crystal & system & theory & remark & result \\
\hline
aqueous-phase Si-O bond scission by H$_{3}$PO$_{4}$ in the SiGe oxide model cluster Si(OH)$_{3}$-OGe(OH)$_{3}$ & with 3 extra explicit water molecules and 1 M etchant, via an associative route & ωB97M-V/SMD//B3LYP-D4 & this method missed its lab check & complexation free energy at 25 °C (reactant complex minus separated reactants) 16.5 kJ/mol; activation free energy from the separated reactants to the first transition state (Si–O bond formation) at 25 °C 61.6 kJ/mol; ΔG$_{IM}$ relative to the sum of the isolated reactants (adduct intermediate, T = 25 °C) 46.5 kJ/mol; free-energy change from the separated reactants to the second transition state (Si–O bond scission accompanied by hydrogen transfer) at 25 °C 59.0 kJ/mol; relative free energy of the product complex (PC) at 25 °C, with the sum of the isolated reactants set to zero 18.8 kJ/mol \\
vaporization of solid Mo$_{4}$F$_{20}$ to Mo$_{4}$F$_{20}$(g) & molecular solid crystallizing in C2/m, primitive cell containing 1 formula unit & rev-vdW-DF2 & this method missed its lab check on differences between like compounds; probably too high, as the crystal has no thermal expansion or disorder; the crystal's vibrations may need more k-points; a very soft mode may overstate the entropy and pressure & ΔS$_{sub}$(298 K, 1 bar) 275 J/(mol K) \\
Sc-doped wurtzite AlN with Sc on 41.7% of cation sites & (0001) layer biaxially strained by -3%, one Al$_{28}$Sc$_{20}$N$_{48}$ quasirandom cell, no configurational averaging & r²SCAN & not checked against measurements & cell length a 3.208 Å; c-axis lattice constant 5.204 Å \\
β-silicon nitride & native nitrogen interstitial, spin magnetic moments of 1 and 0 μB in charge states -2 and -3, respectively, metastable in charge state -3 & r²SCAN & one charge is never the lowest (negative U) & generalised configuration coordinate offset ΔQ between the -2 and -3 charge states 5.17 amu^½ Å; maximum atomic displacement between charge states -2 and -3 0.73 Å \\